{"compound": "gallium arsenide", "space_group": "F-43m, No. 216", "system": "interstitial copper at the 90° Shockley partial with an gallium core, Burgers vector 1/6⟨112⟩, line along ⟨110⟩, glide plane (111), core structure: glide set, with the double-period reconstruction, one defect per 16.0 Å of line", "method": "r²SCAN", "nearest-neighbor distance of Cu at the dislocation core, charge state +1 [Å]": 2.36, "Löwdin Q(Cu), core site, charge state +1 [e]": 0.81, "core-centre distance of the minimum-energy site, charge +1 [Å]": 1.2, "excess Voronoi volume, in the undecorated dislocation core, of the lowest-energy site for defect charge +1 [%]": 0.2}
{"compound": "excess Cu atom in BPSG with B:P:Si = 3:2:14", "system": "charge -1 e, most stable site in each amorphous cell, cell-averaged", "method": "r²SCAN", "remark": "this method missed its lab check; the glass is a bond-switching model", "nearest-neighbor distance of Cu [Å]": 1.81}
{"compound": "silicon carbide", "space_group": "P6_3mc, No. 186", "system": "Cu_Si at the Si core of the basal-plane 90° Shockley partial dislocation, 4H polytype, Burgers vector 1/3⟨1-100⟩, line along ⟨11-20⟩, glide plane (0001), core structure: glide set, with the double-period reconstruction, one defect per 12.3 Å of line", "method": "r²SCAN", "nearest-neighbor distance of Cu at the dislocation core, charge state 0 [Å]": 1.9, "Löwdin Q(Cu), core site, charge state 0 [e]": 0.98, "Hirshfeld moment on the Cu atom at the dislocation core (q = 0) [μ_B]": 0.28, "core-centre distance of the minimum-energy site, charge 0 [Å]": 0.6, "excess Voronoi volume, in the undecorated dislocation core, of the lowest-energy site for defect charge 0 [%]": 11.0}
{"compound": "additional copper atom in the amorphous SrTiO3 matrix", "system": "charge +1 e, most stable site in each amorphous cell, cell-averaged", "method": "r²SCAN", "remark": "this method missed its lab check; a learned potential made the glass", "nearest-neighbor distance of Cu [Å]": 1.79}
{"compound": "single Cu impurity in porous organosilicate glass (SiCOH) with methyl groups numbering two-thirds of the Si atoms", "system": "charge +1 e, most stable site in each amorphous cell, cell-averaged", "method": "r²SCAN", "remark": "this method missed its lab check; the glass is a bond-switching model", "nearest-neighbor distance of Cu [Å]": 1.87}
{"compound": "molybdenum", "space_group": "Im-3m, No. 229", "system": "substitutional Cu (Mo site) at the 1/2⟨111⟩ dislocation of edge character, b = 1/2⟨111⟩, ξ ∥ ⟨112⟩, (110) glide plane, defect repeated periodically every 7.7 Å along the line", "method": "GGA-PBEsol", "d_NN(Cu) in the bulk [Å]": 2.72, "Löwdin partial charge of Cu in bulk material [e]": 0.59}
{"compound": "tantalum", "space_group": "Im-3m, No. 229", "system": "substitutional Cu (Ta site) at the 1/2⟨111⟩ dislocation of edge character, b = 1/2⟨111⟩, ξ ∥ ⟨112⟩, (110) glide plane, defect repeated periodically every 8.0 Å along the line", "method": "GGA-PBEsol", "d_NN(Cu) in the bulk [Å]": 2.82, "Löwdin partial charge of Cu in bulk material [e]": 0.68}
{"compound": "aluminum arsenide", "space_group": "F-43m, No. 216", "system": "Cu interstitial at a (110) APB, after shear displacement parallel to the boundary plane, starting from the ideal structure, defect charge q = +1", "method": "r²SCAN", "d_NN(Cu), lowest-energy fault site [Å]": 2.452, "shortest interatomic distance to Cu at a site far from the fault [Å]": 2.487}